When V_O with 2 added H near the a-HfO2/a-InGa3Zn2O8 interface (0.7 Å into the amorphous InGa3Zn2O8 from interface 1) is calculated with HISS (remark: one site in one model; one charge is only metastable; the passivant doesn't stay bonded at the defect; includes a wider rearrangement of the stack; the same calculation in HSE06 missed its lab check), the transition level above valence band of amorphous InGa3Zn2O8 (+4/+3) is 5.30 eV.